Computed values

With harmonic transition-state theory on RPBE//rev-vdW-DF2, we obtain for the reaction CH3CH2CH2* → CH3CH2CH* + H* on Si-terminated HfSi(210) (axes b < c < a) a log10(k1/s⁻¹), forward step, T = 200 °C of 4.3, a log10(k1/s⁻¹), forward step, T = 300 °C of 5.8, a log10(k1/s⁻¹), forward step, T = 400 °C of 6.8 and a log10 of the reverse rate constant in s⁻¹ at 300 °C, per site at unit coverages of 4.3. With harmonic transition-state theory on r2SCAN+rVV10//rev-vdW-DF2, we obtain for splitting of IrO(CH2CHCH2)* into co-products IrO* and CH2CHCH2* on the (211) face of iridium (remark: the same calculation in rev-vdW-DF2 missed its lab check on barriers) a log10(k1/s⁻¹), forward step, T = 200 °C of 9.9, a log10(k1/s⁻¹), forward step, T = 300 °C of 10.4, a log10(k1/s⁻¹), forward step, T = 400 °C of 10.8 and a log10 of the reverse rate constant in s⁻¹ at 300 °C, per site at unit coverages of 0.6.